Calculated properties

Q: What does TM give for tetragonal Pt4Co [I4/m]?
A: The calculated Eg is 0.0 eV.

Q: What does HSE06 give for orthorhombic Zn6Cu2Ag2LuLa [Imm2]?
A: The calculated Eg is 0.0 eV.

Task: estimate the r²SCAN result for rhombohedral SnCa3Sr3S8 [R-3m] (-3% uniaxial strain along [11-20]).
Answer: frequency of the lowest Γ-point optical mode (negative values denote imaginary frequencies) 70.48 cm^-1, orientationally averaged electronic relative permittivity εr,∞ 4.551 and mean long-wavelength refractive index 2.133

Q: What does PBEsol give for trigonal AlSiCN [P3m1] (at 8 GPa)?
A: The frequency of the lowest Γ-point optical mode (negative values denote imaginary frequencies) is 241.2 cm^-1, the mean phonon thermal conductivity κph at a temperature of 300 K is 351.4 W/(m K), the lattice contribution to the thermal conductivity normal to the c axis at 300 K is 392.4 W/(m K), the phonon thermal conductivity along the c-axis at 300 K is 269.5 W/(m K) and the isotropic average of the lattice thermal conductivity tensor at 300 K in the absence of isotopic disorder is 364.7 W/(m K).

Task: estimate the HSE06 result for orthorhombic Zr3MgN [Pmmm] (-2.4% uniaxial strain along [100]).
Answer: cell volume per atom 19 Å^3/atom

Q: What does r²SCAN give for tetragonal CuRbCl2 [P4/nmm]?
A: The E_form is -1.4 eV/atom.

Experimentally, Bi2S3 (Pnma) has a band gap of 1.3 eV (direct).
Task: estimate the DD-RSH-CAM+SOC result for bismuthinite (bismuth sulfide) [Pnma].
Answer: calculated Eg 1.5 eV

Q: What does PBEsol give for tetragonal Au3V [P4/nmm] (remark: without LO-TO splitting)?
A: The highest optical phonon frequency at Γ is 269 cm^-1.

Task: estimate the HSE06 result for Au2Cu3 [I4/mmm] (at 3 GPa) (remark: without LO-TO splitting).
Answer: highest optical phonon frequency at Γ 205 cm^-1

Q: What does HSE03 give for Ba3Ca [Fm-3m]?
A: The cell volume per atom is 60 Å^3/atom.

Task: estimate the r²SCAN result for monoclinic AgPdZn3 [C2/c] (at 7.5 GPa) (remark: without LO-TO splitting).
Answer: highest optical phonon frequency at Γ 235 cm^-1

Task: estimate the PBEsol result for orthorhombic PtIr2Cr3Zr6 [Cmmm] (remark: doubtful: it relaxed to a cell whose proportions differ from the given one's by over 8%).
Answer: net spin moment 0.2 Bohr magnetons per atom

Q: What does PBEsol+D3(BJ) give for monoclinic Zn3MgS2Se2 [C2] (remark: doubtful: it includes the strain energy of another functional's geometry)?
A: The E_mix (ref. Mg2SSe and Zn2SSe, both I-42d) is 10.22 meV per atom.

Task: estimate the PBEsol result for monoclinic Rh2Fe2Ba2SbAs3 [C2] (remark: without LO-TO splitting).
Answer: highest optical phonon frequency at Γ 288 cm^-1

Task: estimate the HSE06+D3(BJ) result for monoclinic Au2P2Se3O [Cm].
Answer: cell volume per atom 21 Å^3/atom

Task: estimate the rev-vdW-DF2 result for rhombohedral HfSi3C4 [R3m].
Answer: calculated Eg 1.3 eV